Simulation summary

At the r2SCAN level, pyrite-type MgTe2 (space group Pa-3) shows an electronic permittivity by r2SCAN of 8.65.

At the r2SCAN level, monoclinic HgPdS2 (space group P21/c, monoclinic) shows an electronic permittivity by r2SCAN of 11.16.

At the r2SCAN level, Li2BeF4 (space group Cm) shows an electronic permittivity by r2SCAN of 1.93.

According to r2SCAN, hexagonal LiBaF3 (barium lithium fluoride) (space group P63/mmc, hexagonal) has an electronic permittivity by r2SCAN of 2.49.

At the r2SCAN level, hexagonal BaCdOS (space group P63mc, hexagonal) shows an electronic permittivity by r2SCAN of 4.59.

According to r2SCAN, cubic NaBrO3 (sodium bromate) (space group P213, cubic) has an electronic permittivity by r2SCAN of 2.67.

According to r2SCAN, orthorhombic BeCO3 (beryllium carbonate) (space group Ama2, orthorhombic) has an electronic permittivity by r2SCAN of 2.36.

According to r2SCAN, rhombohedral Na2MgSc2S5 (space group R3m, rhombohedral) has an electronic permittivity by r2SCAN of 5.43.